| Compound | Space group | System | Method | Result |
|---|---|---|---|---|
| Cd2HgS3 | P3m1, #156 | (11-20) surface plane, 4.1 Å thin film | SCAN | electron affinity 4.0 eV |
| Ag4SiO4 (silver orthosilicate) | P4_2/n, #86 | Sb-on-Si substitution, 1/4 substitution | r²SCAN | substitution energy 5.8 eV |